## amorphous InGaZnO4 (cooled at 270 K/ps), O atom (bonded to 1 In, 1 Ga and 2 Zn; 3.25 Å from the defect) at interstitial H (charge -1; as H on metal; nearest metals In at 1.9 Å, In at 1.9 Å, Zn at 2.9 Å, Ga at 3.1 Å and Zn at 3.7 Å)
HSE06 on r²SCAN geometries results
remark: such values missed their lab check; a learned potential made the glass; usually not the lowest form at this charge
¹⁷O quadrupolar coupling constant C_Q: 2.79 MHz

## a-Si:H with 10 at.% H (H12Si108 model), one H2O molecule, solute at rest in its lowest-energy site in one amorphous cell, centred 2.54 Å from the nearest atom of the solute-free host, minimum solute–host separation r(H–H) = 1.83 Å
r²SCAN+rVV10 results
remark: a learned potential made the glass; for the intact gas, which may also react with the glass
q_Bader(molecule): -0.05 e
maximum bond length in the molecule: 0.983 Å
maximum atomic displacement of the glass: 0.51 Å
strain energy E_strain of the host glass: 0.40 eV

## dissociation of SiBr4* into SiBr3* and Br* on the Si-terminated HfSi(210) surface (lattice parameters b < c < a)
r²SCAN+rVV10//rev-vdW-DF2 results
remark: the same calculation in rev-vdW-DF2 missed its lab check
intrinsic activation energy of the surface step, from the adsorbed reactant: 0.21 eV
apparent activation energy relative to the gas-phase reactant: -0.67 eV

## TiN(111), with a full layer of O in the places of the next N, after adsorbing 12.9 F per nm², removal of one surface atom as TiF4(g), A = 0.93 nm² per surface cell
RPBE//r²SCAN+rVV10 results
remark: not checked against measurements; a rebuilt layer, which a real surface needn't reach; an upper bound
energy cost of removal at the easiest site found, with any ligands abstracted from the surface: -0.25 eV

## surface reaction H2O_ads → OH_ads + H_ads on single-crystal Ni(111)
RPBE//rev-vdW-DF2 results
intrinsic activation energy of the surface step, from the adsorbed reactant: 1.01 eV
apparent activation energy relative to the gas-phase reactant: 0.96 eV

## amorphous In-Zn-O with In:Zn = 1:2, Zn atom (neighbours O at 1.92, 1.97 and 2.00 Å; H at 1.75 Å; nearest metal In at 2.78 Å; 1.75 Å from the defect) at an O vacancy holding one H (charge +1; as H on metal; the missing O was bonded to 2 In and 2 Zn; nearest metals Zn at 2.0 Å, Zn at 2.1 Å, In at 2.1 Å, In at 2.4 Å and Zn at 3.4 Å)
HSE06 on r²SCAN geometries results
remark: such values missed their lab check; a learned potential made the glass
⁶⁷Zn quadrupole coupling constant (C_Q): 26.2 MHz
quadrupolar asymmetry parameter η_Q: 0.77

## amorphous In-Ga-Zn oxide (In:Ga:Zn = 3:1:1), O atom (bonded to 1 In and 2 Ga; 3.27 Å from the defect) at an O vacancy holding one H (charge -1; as H on metal; the missing O was bonded to 3 In and 1 Ga; nearest metals Ga at 1.4 Å, In at 2.0 Å, In at 2.5 Å, In at 3.6 Å and Ga at 3.9 Å)
r2SCAN results
remark: not checked against measurements; a learned potential made the glass; metals trap two of the electrons, and in HSE06 such forms are almost never as stable as charge +1; without the cell's charged background, about 0.2 eV higher per unit of positive charge; with the core hole its sign may differ
initial-state ΔBE(O 1s) vs. the O mean in the defect-free film: 0.27 eV
initial-state O 1s core-level shift (CLS) from the same atom's binding energy in the pristine structure: -0.32 eV

## C [Fd-3m], H at a substitutional site, uncharged, unpaired electrons: 1, H shifted off its ideal site
PBEsol results
remark: its small supercell probably lowers the symmetry; from a small supercell, whose images affect the defect strongly
on-site force constant of H along the softest direction: 5.1 eV/Å²
intermediate principal on-site spring constant k_mid of hydrogen: 6.2 eV/Å²
maximum principal value of the onsite force-constant tensor Φ_ii of the hydrogen atom: 33.2 eV/Å²

## [VF5(H2O)]²⁻ anion in water, octahedral, spin multiplicity 3
ωB97M-V/SMD//B3LYP-D4 with no outer waters results
lowest V–F Wiberg bond index: 0.41
highest vanadium–fluorine Wiberg bond order: 0.46
V–OH2 Wiberg bond index: 0.21

## AlMe2Cl adsorbed on InP(100)-(2×2), ending in P dimers with one H each, coverage 0.72 per nm², reacted: split into AlCH3Cl (on P) and CH3 (on P), 1 Al-C bond opened
ωB97M-V//r²SCAN+rVV10 results
remark: not checked against measurements; counts from the monomer, though the vapour can be largely dimers; other products may be lower
energy change on reactive adsorption of the gas-phase molecule (negative if exothermic): -2.19 eV

## isolated neutral Sc–Ru diatomic system, pair energy minus the sum of the isolated-atom energies, lowest state found
scalar-relativistic Hartree-Fock results
remark: not checked against measurements
pair interaction energy at an interatomic distance of 0.25 Å: 9610.7 eV
pair interaction energy at an interatomic distance of 0.3 Å: 6415.4 eV
pair interaction energy at an interatomic distance of 0.35 Å: 4320.6 eV
pair interaction energy at an interatomic distance of 0.4 Å: 3005.8 eV
pair interaction energy at an interatomic distance of 0.45 Å: 2164.2 eV
pair interaction energy at an interatomic distance of 0.5 Å: 1595.1 eV

## the reaction Ru(C6H6)(chd)* → Ru(cyclo[CCHCHCHCHCH])(chd)* + H* on Ru(0001) precovered with 10.1 H per nm², 1.59 nm² cell, chd: 1,3-cyclohexadiene
RPBE//rev-vdW-DF2 results
remark: the search may have missed a lower arrangement of the layer
change in transition-state energy from the clean surface, with both energies relative to the gas: 0.29 eV

## pristine tungsten (110) surface, one impact of a neutral 25 eV Ar atom, incidence: normal, impact parameters: 0.87 Å (first-layer W) and 0.84 Å (W, 2.1 Å deep), slab temperature: 0 K, depth origin: topmost host atom, positive downward
r²SCAN molecular dynamics results
remark: one trajectory, not a mean
ΔE_pot(t = 1.2 fs): -0.03 eV
ΔE_pot(t = 7.1 fs): 0.00 eV
ΔE_pot(t = 13 fs): 0.21 eV
ΔE_pot(t = 19 fs): 1.28 eV
ΔE_pot(t = 25.3 fs): 7.86 eV
ΔE_pot(t = 30 fs): 16.57 eV

## LaF3(0001) facet, reaction La* + F* + Al(CH3)3(g) → La(CH3)* + AlF(CH3)2(g) at a top La atom (originally bonded to 9 F), A = 1.33 nm² per surface cell
ωB97M-V//r²SCAN+rVV10 results
remark: not checked against measurements
ΔE_uptake of the ligand: 0.87 eV

## electron-induced dipolar dissociation of gaseous AlH2(AsH3) into H⁻ and AlH(AsH3)⁺
PBE0-D3(BJ)//ωB97X-D3(BJ) results
remark: not checked against measurements
thermochemical onset at 0 K: 8.70 eV

## bare Mo(110) versus amorphous SiO2 with 4.1 OH per nm², initial uptake of WF6 with no inhibitor, precursor at 10 Pa
transition-state theory on rev-vdW-DF2//r²SCAN+rVV10 (no better than guessing on published processes) results
remark: this method missed its lab check on sticking probabilities; first steps on ideal surfaces, not a film's selectivity; one patch of a glass that a learned potential made; the limits are for a further step that takes 1 s or no time; the slab has a lower form; this approach missed its lab check on selectivity; uptake on Mo(110) may be too high
log10 uptake-rate ratio, Mo(110) over SiO2, at 550 °C (lower bound): 4.7
upper limit of log10(R_Mo(110)/R_SiO2) for uptake at 550 °C: 6.4

## non-crystalline Al2O3 carrying 7.2 OH per nm² of surface, surface Al atom (bonded to 5 O, and to N of the adsorbate; 1.9 Å below the adsorbate-free surface's top heavy atom) beside intact adsorbed MeNH2, areal coverage of 0.90 per square nanometer
r²SCAN ΔSCF on r²SCAN+rVV10 geometries results
remark: one small patch, and a learned potential made the glass; the surface is metastable, as it has a lower form; its calibration, in a metal, may not carry over
Al 2p3/2 BE (vs. E_vac of the adsorbate-free surface, one-point calibration to experiment): 79.74 eV

## low-cristobalite SiO2(101) with 4.9 single silanol groups per square nanometre, reaction O-SiMe3* + ZrCl4 → O-ZrCl3* + SiMe3Cl (inhibitor's displacement; following O-H* + SiMe3(NMe2) → O-SiMe3* + HNMe2; the grafted Si is bonded to one O of the surface), lateral cell area of 1.63 nm²
transition-state theory on HSE06-D3(BJ)//r²SCAN+rVV10 results
remark: not checked against measurements; a higher saddle may lie on the way
lg(r/s⁻¹) per free surface site, gas → TS, 1 Torr, 200 °C: -9.4
lg(r/s⁻¹) per free surface site, gas → TS, 1 Torr, 300 °C: -7.9
lg(r/s⁻¹) per free surface site, gas → TS, 1 Torr, 400 °C: -6.8
log k (base 10, s⁻¹) referenced to the adsorbed state, T = 100 °C: -14.8
log k (base 10, s⁻¹) referenced to the adsorbed state, T = 200 °C: -9.3
log k (base 10, s⁻¹) referenced to the adsorbed state, T = 300 °C: -5.8

## nitrogen substituting for oxygen in amorphous gallium zinc oxide with Ga:Zn = 1:1, fourfold O site in the pristine host, with Ga at 1.89 Å and Zn at 1.94, 1.97 and 2.05 Å
r2SCAN results
remark: a learned potential made the glass; not checked against measurements, and a related check on crystals missed; one site in one model
O vacancy filling energy relative to ½N2 (q = 0 empty, q = -1 filled, E_F at the CBM, negative if exothermic): -0.49 eV
O vacancy filling energy relative to ½N2 (q = +2 empty, q = -1 filled, E_F at the CBM, negative if exothermic): -1.75 eV

## formation of Ti(SiH2CH3)Cl3 from Ti(CH3)Cl3 and SiH2 via gas-phase insertion
transition-state theory with Eckart tunneling on PW6B95-D3(BJ)//ωB97X-D3(BJ) results
remark: the same calculation in ωB97M-V missed its lab check on rates; overstated, as the saddle lies below the reactants; may be far slower at low pressure
log10 k at 100 °C (high-pressure limit, k in cm³ molecule⁻¹ s⁻¹): -12.3
log10 k at 200 °C (high-pressure limit, k in cm³ molecule⁻¹ s⁻¹): -12.5
log10 k at 300 °C (high-pressure limit, k in cm³ molecule⁻¹ s⁻¹): -12.6
log10 k at 400 °C (high-pressure limit, k in cm³ molecule⁻¹ s⁻¹): -12.6

## dissociative (e,2e) reaction of gas-phase SiFBr3 leading to neutral SiFBr2 and the Br⁺ ion
CCSD(T)//ωB97X-D3(BJ) results
remark: not checked against measurements
thermochemical onset at 0 K: 15.60 eV

## non-crystalline TiO2 with 4.1 surface OH groups per square nanometer, reaction Ru(tmm)(CO)3 → Ru(tmm)(CO)2* + CO (Ru(tmm)(CO)3 = tricarbonyl(trimethylenemethane)ruthenium) at a full inhibitor layer of trimethoxy(propyl)silane (bound by Si(nPr)(OMe)3 + H* → SiC5H13O2* + CH4O; 2.0 per nm²), less one molecule per cell,, 10 Pa gas pressure, 1.46 nm² cell
transition-state theory on r²SCAN+rVV10 results
remark: not checked against measurements; an unconfirmed saddle; one patch of a glass that a learned potential made; with estimated vibrations
log10 A (s⁻¹), reaction from the adsorbed state, 250 °C: 12.7
log10 of the first-order rate constant for reaction of the adsorbed species, in s⁻¹, at 250 °C: -6.7

## gas-phase dissociation HfF4(thf) → HfF4 + THF, thf: tetrahydrofuran
r²SCAN-D4//ωB97X-D3(BJ) results
remark: not checked against measurements
dissociation energy at 0 K: 1.02 eV

## Be/Ge co-substituted wurtzite AlN with cation-site fractions of 4.17% Be and 4.17% Ge, fully relaxed, single Al44Be2Ge2N48 SQS
PBEsol results
remark: the same calculation in r2SCAN+rVV10 missed its lab check
ion-clamped dielectric constant perpendicular to c: 4.61
ε_zz^∞ (z ∥ c): 4.85